hexagonal WO3 in P6/mmm, hexagonal, biaxial ε_∥ = +1%, (11-20) plane by DFT (PBEsol) → electron effective mass 0.25 m₀ [lab value: unstrained WO3 (P21/c): electron mass 0.9 m_e (298 K, approximate value)]
rhombohedral Mg7S5Se2 in R-3m, rhombohedral, biaxial ε_∥ = -1.6%, (0001) plane by mBJ → electron effective mass 0.37 m₀
orthorhombic Cd2Hg2S2SeTe in Amm2, orthorhombic by mBJ → electron effective mass 0.12 m₀
delafossite LaCuO2 in R-3m, +1.6% biaxial strain in the (10-10) plane by hybrid DFT (HSE06) → electron effective mass 0.72 m₀
n-butane (C4H10), under an applied pressure of 2 GPa by HISS → electron effective mass 1.73 m₀
SnAsS3 in R-3, on the lattice of SnPS3 by rev-vdW-DF2 → electron effective mass 0.41 m₀
cubic Rb2MgHgF6 in Fm-3m, cubic by vdW-DF-cx → electron effective mass 0.56 m₀
Rb2SnBr2I2 in I4/mmm, on the lattice of Rb2GeBr2I2 by DFT (r2SCAN) → electron effective mass 0.12 m₀
rhombohedral LuScO3 in R3c, rhombohedral by hybrid DFT (HSE06) (remark: doubtful: two programs disagree under PBEsol) → electron effective mass 0.66 m₀
monoclinic MoMnF5 in C2/c, monoclinic by DFT (r2SCAN) → electron effective mass 1.52 m₀
NaPbCoH6 in F-43m by SCAN → electron effective mass 0.62 m₀
triclinic C4H6N4O3Se2 in P-1, triclinic, biaxial ε_∥ = -0.8%, (100) plane by HISS → electron effective mass 2.55 m₀
monoclinic Ba2Sr2SiGeS8 in Pm, monoclinic by DFT (PBEsol) → electron effective mass 0.75 m₀
rhombohedral ZnSiO3 in R32, rhombohedral, biaxial ε_∥ = -1.5%, (0001) plane by PBEsol+D3 → electron effective mass 0.33 m₀
cubic RbVN2 in Fd-3m, cubic by DFT-LDA → electron effective mass 0.19 m₀
triclinic C14H26PdO6 in P-1, triclinic by hybrid DFT (HSE06) (remark: doubtful) → electron effective mass 3.45 m₀